Experiment gives ZnP2 (phase not stated) a formation enthalpy of -24.3 kcal/mol (298 K). ZnP₂ [P-3m1] was studied in LDA, where its ΔHf equals 0.0 eV/atom. NaTaAs₂ [I-42d] was studied in rSCAN, where its calculated minimum vertical band gap equals 1.117 eV.